According to r2SCAN meta-GGA, ReC4N3 (space group R-3c) has an energy of formation of 1.0 eV/atom.